DFT results

Crystal  Space group  Case  Method  Remark  Result
ordered InSe0.75S0.25  P63mc  hole transport  HSE06+SOC  -  thermoelectric power (TEP) at 900 K with doping of 1e+18 per cubic centimetre 582 μV/K; thermoelectric power (TEP) at 900 K with doping of 1e+19 per cubic centimetre 384 μV/K; thermoelectric power (TEP) at 900 K with doping of 1e+20 per cubic centimetre 190 μV/K; thermoelectric power (TEP) at 900 K with doping of 1e+21 per cubic centimetre 42 μV/K
MgSe  R3m  hole transport  r2SCAN+SOC  -  thermoelectric power (TEP) at 900 K with doping of 1e+18 per cubic centimetre 746 μV/K; thermoelectric power (TEP) at 900 K with doping of 1e+19 per cubic centimetre 548 μV/K; thermoelectric power (TEP) at 900 K with doping of 1e+20 per cubic centimetre 351 μV/K; thermoelectric power (TEP) at 900 K with doping of 1e+21 per cubic centimetre 171 μV/K
BaAgNbS4  P21/m  conduction-band electrons  r2SCAN+SOC  -  thermoelectric power (TEP) at 900 K with doping of 1e+18 per cubic centimetre -812 μV/K; thermoelectric power (TEP) at 900 K with doping of 1e+19 per cubic centimetre -614 μV/K; thermoelectric power (TEP) at 900 K with doping of 1e+20 per cubic centimetre -416 μV/K; thermoelectric power (TEP) at 900 K with doping of 1e+21 per cubic centimetre -218 μV/K
Pd3Bi2S2  I213  conduction-band electrons  r2SCAN+SOC  The undoped crystal's own electrons and holes change the coefficient by 10 μV/K or more up to 10²¹ per cm³ at 300 K, up to 10²¹ at 600 K and up to 10²¹ at 900 K, and the second set's often at heavier doping and lower temperature too. Those values hang on the overlap, and on giving electrons and holes the same relaxation time. r2SCAN can close a real gap  thermoelectric power (TEP) at 900 K with doping of 1e+18 per cubic centimetre -5 μV/K; thermoelectric power (TEP) at 900 K with doping of 1e+19 per cubic centimetre -5 μV/K; thermoelectric power (TEP) at 900 K with doping of 1e+20 per cubic centimetre -5 μV/K; thermoelectric power (TEP) at 900 K with doping of 1e+21 per cubic centimetre -7 μV/K
Sr4Hf3O10  I4/mmm  hole transport  r2SCAN+SOC  -  thermoelectric power (TEP) at 900 K with doping of 1e+18 per cubic centimetre 840 μV/K; thermoelectric power (TEP) at 900 K with doping of 1e+19 per cubic centimetre 642 μV/K; thermoelectric power (TEP) at 900 K with doping of 1e+20 per cubic centimetre 444 μV/K; thermoelectric power (TEP) at 900 K with doping of 1e+21 per cubic centimetre 251 μV/K
WAlB MAB phase  -  conduction-band electrons  HSE06+SOC  -  thermoelectric power (TEP) at 900 K with doping of 1e+18 per cubic centimetre -26 μV/K; thermoelectric power (TEP) at 900 K with doping of 1e+19 per cubic centimetre -26 μV/K; thermoelectric power (TEP) at 900 K with doping of 1e+20 per cubic centimetre -26 μV/K; thermoelectric power (TEP) at 900 K with doping of 1e+21 per cubic centimetre -29 μV/K
SrZn(SeO4)2  R-3  conduction-band electrons  r2SCAN+SOC  -  thermoelectric power (TEP) at 900 K with doping of 1e+18 per cubic centimetre -542 μV/K; thermoelectric power (TEP) at 900 K with doping of 1e+19 per cubic centimetre -346 μV/K; thermoelectric power (TEP) at 900 K with doping of 1e+20 per cubic centimetre -163 μV/K
La4N2S3  Pnnm  hole transport  r2SCAN+SOC  -  thermoelectric power (TEP) at 900 K with doping of 1e+18 per cubic centimetre 688 μV/K; thermoelectric power (TEP) at 900 K with doping of 1e+19 per cubic centimetre 493 μV/K; thermoelectric power (TEP) at 900 K with doping of 1e+20 per cubic centimetre 296 μV/K; thermoelectric power (TEP) at 900 K with doping of 1e+21 per cubic centimetre 120 μV/K
α-CsHF2  -  conduction-band electrons  HSE06+SOC  -  thermoelectric power (TEP) at 900 K with doping of 1e+18 per cubic centimetre -551 μV/K; thermoelectric power (TEP) at 900 K with doping of 1e+19 per cubic centimetre -354 μV/K; thermoelectric power (TEP) at 900 K with doping of 1e+20 per cubic centimetre -169 μV/K
YAgZnF6  P-31c  hole transport  r2SCAN+SOC  The holes are so heavy that they may hop rather than move in bands, which the calculation assumes  thermoelectric power (TEP) at 900 K with doping of 1e+18 per cubic centimetre 869 μV/K; thermoelectric power (TEP) at 900 K with doping of 1e+19 per cubic centimetre 670 μV/K; thermoelectric power (TEP) at 900 K with doping of 1e+20 per cubic centimetre 472 μV/K; thermoelectric power (TEP) at 900 K with doping of 1e+21 per cubic centimetre 272 μV/K
wollastonite (CaSiO3)  P-1  conduction-band electrons  HSE06+SOC  -  thermoelectric power (TEP) at 900 K with doping of 1e+18 per cubic centimetre -545 μV/K; thermoelectric power (TEP) at 900 K with doping of 1e+19 per cubic centimetre -348 μV/K; thermoelectric power (TEP) at 900 K with doping of 1e+20 per cubic centimetre -165 μV/K
NaBS2O8  P2/c  conduction-band electrons  HSE06+SOC  -  thermoelectric power (TEP) at 900 K with doping of 1e+18 per cubic centimetre -568 μV/K; thermoelectric power (TEP) at 900 K with doping of 1e+19 per cubic centimetre -371 μV/K; thermoelectric power (TEP) at 900 K with doping of 1e+20 per cubic centimetre -184 μV/K
BaZr2O5  C2/m  conduction-band electrons  HSE06+SOC  -  thermoelectric power (TEP) at 900 K with doping of 1e+18 per cubic centimetre -653 μV/K; thermoelectric power (TEP) at 900 K with doping of 1e+19 per cubic centimetre -455 μV/K; thermoelectric power (TEP) at 900 K with doping of 1e+20 per cubic centimetre -260 μV/K; thermoelectric power (TEP) at 900 K with doping of 1e+21 per cubic centimetre -93 μV/K
CaCuAsO4  Imma  hole transport  HSE06+SOC  -  thermoelectric power (TEP) at 900 K with doping of 1e+18 per cubic centimetre 719 μV/K; thermoelectric power (TEP) at 900 K with doping of 1e+19 per cubic centimetre 521 μV/K; thermoelectric power (TEP) at 900 K with doping of 1e+20 per cubic centimetre 325 μV/K; thermoelectric power (TEP) at 900 K with doping of 1e+21 per cubic centimetre 141 μV/K
La5YN6  C2/m  holes  r2SCAN+SOC  The undoped crystal's own electrons and holes change the coefficient by 10 μV/K or more up to 10¹⁸ per cm³ at 300 K, up to 10²⁰ at 600 K and up to 10²⁰ at 900 K, and the second set's often at heavier doping and lower temperature too. Those values, of which some even have their sign reversed, hang on the gap, and on giving electrons and holes the same relaxation time. r2SCAN usually makes a gap too narrow. HSE06 gives these bands a gap of 0.74 eV  thermoelectric power (TEP) at 900 K with doping of 1e+18 per cubic centimetre -120 μV/K; thermoelectric power (TEP) at 900 K with doping of 1e+19 per cubic centimetre -98 μV/K; thermoelectric power (TEP) at 900 K with doping of 1e+20 per cubic centimetre 138 μV/K; thermoelectric power (TEP) at 900 K with doping of 1e+21 per cubic centimetre 188 μV/K
NaHoSe2  R-3m  hole transport  HSE06 hybrid DFT  -  thermoelectric power (TEP) at 900 K with doping of 1e+18 per cubic centimetre 716 μV/K; thermoelectric power (TEP) at 900 K with doping of 1e+19 per cubic centimetre 518 μV/K; thermoelectric power (TEP) at 900 K with doping of 1e+20 per cubic centimetre 324 μV/K; thermoelectric power (TEP) at 900 K with doping of 1e+21 per cubic centimetre 150 μV/K
clinopyroxene MgGeO3  C2/c  conduction-band electrons  HSE06+SOC  -  thermoelectric power (TEP) at 900 K with doping of 1e+18 per cubic centimetre -513 μV/K; thermoelectric power (TEP) at 900 K with doping of 1e+19 per cubic centimetre -317 μV/K; thermoelectric power (TEP) at 900 K with doping of 1e+20 per cubic centimetre -139 μV/K
K2ZnBr4  P21/m  holes  r2SCAN+SOC  -  thermoelectric power (TEP) at 900 K with doping of 1e+18 per cubic centimetre 734 μV/K; thermoelectric power (TEP) at 900 K with doping of 1e+19 per cubic centimetre 536 μV/K; thermoelectric power (TEP) at 900 K with doping of 1e+20 per cubic centimetre 338 μV/K; thermoelectric power (TEP) at 900 K with doping of 1e+21 per cubic centimetre 146 μV/K
cubic double perovskite Sr2AlTaO6  -  conduction-band electrons  r2SCAN+SOC  -  thermoelectric power (TEP) at 900 K with doping of 1e+18 per cubic centimetre -734 μV/K; thermoelectric power (TEP) at 900 K with doping of 1e+19 per cubic centimetre -536 μV/K; thermoelectric power (TEP) at 900 K with doping of 1e+20 per cubic centimetre -341 μV/K; thermoelectric power (TEP) at 900 K with doping of 1e+21 per cubic centimetre -168 μV/K
Li3TaO4  P2/c  conduction-band electrons  HSE06+SOC  -  thermoelectric power (TEP) at 900 K with doping of 1e+18 per cubic centimetre -778 μV/K; thermoelectric power (TEP) at 900 K with doping of 1e+19 per cubic centimetre -580 μV/K; thermoelectric power (TEP) at 900 K with doping of 1e+20 per cubic centimetre -383 μV/K; thermoelectric power (TEP) at 900 K with doping of 1e+21 per cubic centimetre -193 μV/K
ordered MgSn0.5Si0.5N2  I-42m  hole transport  HSE06+SOC  -  thermoelectric power (TEP) at 900 K with doping of 1e+18 per cubic centimetre 730 μV/K; thermoelectric power (TEP) at 900 K with doping of 1e+19 per cubic centimetre 532 μV/K; thermoelectric power (TEP) at 900 K with doping of 1e+20 per cubic centimetre 334 μV/K; thermoelectric power (TEP) at 900 K with doping of 1e+21 per cubic centimetre 142 μV/K
BaZn2(BO3)2  P212121  electrons  HSE06+SOC  -  thermoelectric power (TEP) at 900 K with doping of 1e+18 per cubic centimetre -541 μV/K; thermoelectric power (TEP) at 900 K with doping of 1e+19 per cubic centimetre -344 μV/K; thermoelectric power (TEP) at 900 K with doping of 1e+20 per cubic centimetre -162 μV/K
beta-ZnC2O4  -  conduction-band electrons  r2SCAN+SOC  -  thermoelectric power (TEP) at 900 K with doping of 1e+18 per cubic centimetre -844 μV/K; thermoelectric power (TEP) at 900 K with doping of 1e+19 per cubic centimetre -646 μV/K; thermoelectric power (TEP) at 900 K with doping of 1e+20 per cubic centimetre -448 μV/K; thermoelectric power (TEP) at 900 K with doping of 1e+21 per cubic centimetre -249 μV/K
Y4SnTe4  C2/m  conduction-band electrons  r2SCAN+SOC  The undoped crystal's own electrons and holes change the coefficient by 10 μV/K or more up to 10²⁰ per cm³ at 300 K, up to 10²⁰ at 600 K and up to 10²⁰ at 900 K, and the second set's often at heavier doping and lower temperature too. Those values hang on the overlap, and on giving electrons and holes the same relaxation time. r2SCAN can close a real gap. HSE06 gives these bands no gap  thermoelectric power (TEP) at 900 K with doping of 1e+18 per cubic centimetre -52 μV/K; thermoelectric power (TEP) at 900 K with doping of 1e+19 per cubic centimetre -53 μV/K; thermoelectric power (TEP) at 900 K with doping of 1e+20 per cubic centimetre -66 μV/K; thermoelectric power (TEP) at 900 K with doping of 1e+21 per cubic centimetre -61 μV/K
ZrCl4  P2/c  hole transport  HSE06+SOC  -  thermoelectric power (TEP) at 900 K with doping of 1e+18 per cubic centimetre 820 μV/K; thermoelectric power (TEP) at 900 K with doping of 1e+19 per cubic centimetre 622 μV/K; thermoelectric power (TEP) at 900 K with doping of 1e+20 per cubic centimetre 424 μV/K; thermoelectric power (TEP) at 900 K with doping of 1e+21 per cubic centimetre 228 μV/K
Ba2ZrSe2S2  I4/mmm  hole transport  r2SCAN+SOC  The undoped crystal's own electrons and holes change the coefficient by 10 μV/K or more up to 10¹⁸ per cm³ at 600 K and up to 10¹⁹ at 900 K, and the second set's often at heavier doping and lower temperature too. Those values, of which some even have their sign reversed, hang on the gap, and on giving electrons and holes the same relaxation time. r2SCAN usually makes a gap too narrow. HSE06 gives these bands a gap of 1.03 eV  thermoelectric power (TEP) at 900 K with doping of 1e+18 per cubic centimetre -204 μV/K; thermoelectric power (TEP) at 900 K with doping of 1e+19 per cubic centimetre 303 μV/K; thermoelectric power (TEP) at 900 K with doping of 1e+20 per cubic centimetre 347 μV/K; thermoelectric power (TEP) at 900 K with doping of 1e+21 per cubic centimetre 168 μV/K
O1-NiO2  P-3m1  conduction-band electrons  r2SCAN+U+SOC  The undoped crystal's own electrons and holes change the coefficient by 10 μV/K or more up to 10¹⁸ per cm³ at 900 K, and the second set's often at heavier doping and lower temperature too. Those values hang on the gap, and on giving electrons and holes the same relaxation time. HSE06 gives these bands a gap of 2.48 eV  thermoelectric power (TEP) at 900 K with doping of 1e+18 per cubic centimetre -783 μV/K; thermoelectric power (TEP) at 900 K with doping of 1e+19 per cubic centimetre -596 μV/K; thermoelectric power (TEP) at 900 K with doping of 1e+20 per cubic centimetre -399 μV/K; thermoelectric power (TEP) at 900 K with doping of 1e+21 per cubic centimetre -213 μV/K
aragonite-type SrCO3  -  conduction-band electrons  r2SCAN+SOC  -  thermoelectric power (TEP) at 900 K with doping of 1e+18 per cubic centimetre -639 μV/K; thermoelectric power (TEP) at 900 K with doping of 1e+19 per cubic centimetre -441 μV/K; thermoelectric power (TEP) at 900 K with doping of 1e+20 per cubic centimetre -248 μV/K; thermoelectric power (TEP) at 900 K with doping of 1e+21 per cubic centimetre -88 μV/K
BiGaCl4  C2/c  conduction-band electrons  r2SCAN+SOC  -  thermoelectric power (TEP) at 900 K with doping of 1e+18 per cubic centimetre -696 μV/K; thermoelectric power (TEP) at 900 K with doping of 1e+19 per cubic centimetre -498 μV/K; thermoelectric power (TEP) at 900 K with doping of 1e+20 per cubic centimetre -300 μV/K; thermoelectric power (TEP) at 900 K with doping of 1e+21 per cubic centimetre -104 μV/K
PdSnS  Pca21  conduction-band electrons  r2SCAN+SOC  The undoped crystal's own electrons and holes change the coefficient by 10 μV/K or more up to 10¹⁸ per cm³ at 300 K, up to 10¹⁹ at 600 K and up to 10²⁰ at 900 K, and the second set's often at heavier doping and lower temperature too. Those values hang on the gap, and on giving electrons and holes the same relaxation time. r2SCAN usually makes a gap too narrow. HSE06 gives these bands a gap of 0.33 eV  thermoelectric power (TEP) at 900 K with doping of 1e+18 per cubic centimetre -66 μV/K; thermoelectric power (TEP) at 900 K with doping of 1e+19 per cubic centimetre -82 μV/K; thermoelectric power (TEP) at 900 K with doping of 1e+20 per cubic centimetre -169 μV/K; thermoelectric power (TEP) at 900 K with doping of 1e+21 per cubic centimetre -103 μV/K
C4H14CdCl4N2  P21/c  hole transport  r2SCAN+SOC  -  thermoelectric power (TEP) at 900 K with doping of 1e+18 per cubic centimetre 781 μV/K; thermoelectric power (TEP) at 900 K with doping of 1e+19 per cubic centimetre 582 μV/K; thermoelectric power (TEP) at 900 K with doping of 1e+20 per cubic centimetre 384 μV/K; thermoelectric power (TEP) at 900 K with doping of 1e+21 per cubic centimetre 181 μV/K
Ba3Al2S6  C2/c  holes  HSE06+SOC  -  thermoelectric power (TEP) at 900 K with doping of 1e+18 per cubic centimetre 718 μV/K; thermoelectric power (TEP) at 900 K with doping of 1e+19 per cubic centimetre 519 μV/K; thermoelectric power (TEP) at 900 K with doping of 1e+20 per cubic centimetre 323 μV/K; thermoelectric power (TEP) at 900 K with doping of 1e+21 per cubic centimetre 141 μV/K